Computed values

We ran RPBE on the Si dangling bond with one Ge, one O and one Si neighbour near the interface of HfO2/SiO2 on (001)-oriented Si0.5Ge0.5 strained to Si (0.4 Å into the Si0.5Ge0.5 from interface 4, the lower (001) face of Si0.5Ge0.5 against SiO2, total charge 0, reaction: Si-H + HF → Si-F + H2) (remark: one path at one site in one model; not checked against measurements) and found that its energy of the initial state with respect to a lone neutral passivated site and a free HF molecule is -0.14 eV, its E(TS) w.r.t. isolated passivated site (q = 0) + gas-phase HF is 1.32 eV, its E_final − [E(isolated neutral passivated site) + E(HF, gas)] is -1.04 eV and its reaction energy ΔEr with non-interacting reactants and non-interacting products is -1.13 eV.